[HSE06-D3(BJ)//r2SCAN+rVV10] a-SiO2 slab with 4.1 surface OH per nm², reaction O-H* + HfI4 → O-HfI3* + HI at a full inhibitor layer of acetic acid (bound by AcOH + OH* → C2H3O2* + H2O; 3.4 per nm²), less one molecule per cell,, 1.45 nm² supercell (remark: not checked against measurements; one patch of a glass that a learned potential made; the separated products may be too high; the slab has a lower form): net reaction energy with reactants and products at infinite separation = -1.07 eV
[RPBE//rev-vdW-DF2] the reaction H2* + O* → OH* + H* on Ru/Si-terminated CsCl-type RuSi(110) (remark: not checked against measurements): ΔE_rxn (species adsorbed separately) = -0.36 eV
[rev-vdW-DF2] the reaction COH* → OH* + C* on Sc/Si-terminated ScSi(010) (axes c < a < b) (remark: not checked against measurements; the program warned about an electronic state): ΔE_rxn (species adsorbed separately) = -1.70 eV
[r2SCAN+rVV10//rev-vdW-DF2] reaction Al(CH3CH(CH2)CH3)2Cl* → Al(CH3CH(CH2)CH3)Cl* + CH3CH(CH2)CH3* on Al-terminated θ-CuAl2(001) (remark: this method puts whole depositions too far uphill): ΔE_rxn (species adsorbed separately) = -0.05 eV
[rev-vdW-DF2//r2SCAN+rVV10] clean tungsten (110) surface, reaction RuCpEt(CO)2 → Ru(C5H5)Et(CO)* + CO* (RuCpEt(CO)2 = dicarbonyl(cyclopentadienyl)(ethyl)ruthenium), 1.13 nm² supercell (remark: not checked against measurements): ΔEr for forming the adsorbed products from the non-interacting reactants = -4.41 eV
[RPBE//rev-vdW-DF2] surface reaction CH2C(C)O_ads → CHC(C)O_ads + H_ads on single-crystal Mo(321) (remark: not checked against measurements): ΔE_rxn (species adsorbed separately) = -0.33 eV
[HSE06-D3(BJ)//r2SCAN+rVV10] Cu2O(100) with 5.6 bridging OH per nm² (a model of copper's native oxide), reaction Hf(NMe2)4 → Hf(NMe2)3* + NMe2* (Hf(NMe2)4 = tetrakis(dimethylamido)hafnium) at a full inhibitor layer of bis(dimethylamino)dimethylsilane (bound by SiMe2(NMe2)2 + H* → SiC4H12N* + C2H7N; 1.4 per nm²), 1.43 nm² cell (remark: not checked against measurements; in the adsorbed product the ligand only bridges to the surface): ΔEr for forming the adsorbed products from the non-interacting reactants = 1.36 eV
[r2SCAN+rVV10//rev-vdW-DF2] reaction MoH(NH3)Cp2* → MoHCp2* + NH3* on Mo/N-terminated β-Mo2N(001) (remark: this method puts whole depositions too far uphill; the program warned about an electronic state): ΔE_rxn (species adsorbed separately) = -0.51 eV
[r2SCAN+rVV10//rev-vdW-DF2] the reaction CHNH* → HCN* + H* on Si-terminated tetragonal MoSi2(112) (remark: not checked against measurements; the surface itself rearranges): ΔE_rxn (species adsorbed separately) = -0.51 eV
[RPBE//rev-vdW-DF2] SiIN(CH3)2_ads → SiN(CH3)2_ads + I_ads on silicon-terminated TaSi2(10-12) (remark: not checked against measurements; the surface itself rearranges): ΔE_rxn (species adsorbed separately) = -0.36 eV
[rev-vdW-DF2//r2SCAN+rVV10] Si(100) 2×1 with both atoms of every dimer bearing one Br, etch step (*Si)2SiBr2 + Br2(g) → (*Si)SiBr3 + *SiBr (Br2 breaking the Si-Si back bond; once the site has reacted with 1 Br2), 1.18 nm² surface cell (remark: not checked against measurements; includes the strain of a crowded layer; one ligand starts as a bridge to another atom; other bonds change too): reaction energy relative to the separated reactants = -0.36 eV
[r2SCAN+rVV10//rev-vdW-DF2] decomposition of chemisorbed or physisorbed CH3NCHC to surface-bound CH2NCHC and H on Co/Si-terminated CoSi(100) (remark: not checked against measurements; the slab's lower magnetic state isn't used): ΔE_rxn (species adsorbed separately) = 0.88 eV
[rev-vdW-DF2//r2SCAN+rVV10] pristine TiN(100), reaction Zr(NMe2)4 → Zr(NMe2)3* + NMe2* (Zr(NMe2)4 = tetrakis(dimethylamido)zirconium), 1.16 nm² supercell (remark: not checked against measurements): ΔEr for forming the adsorbed products from the non-interacting reactants = -2.04 eV
[r2SCAN+rVV10//rev-vdW-DF2] scission of surface-bound Ir(C2H5)F5 into surface-bound IrF5 and C2H5 on Ir(111) (remark: this method puts whole depositions too far uphill): ΔE_rxn (species adsorbed separately) = -0.36 eV
[RPBE//rev-vdW-DF2] formation of cyclo[C(C)CHCHC(CC)CHCH]* and H* from cyclo[C(CC)CHCHC(CH)CHCH]* on the Ru(0001) facet (remark: not checked against measurements): ΔE_rxn (species adsorbed separately) = -0.16 eV
[RPBE//rev-vdW-DF2] scission of surface-bound SiClCH3 into surface-bound CH3 and SiCl on Ni(111) (remark: not checked against measurements): ΔE_rxn (species adsorbed separately) = 0.28 eV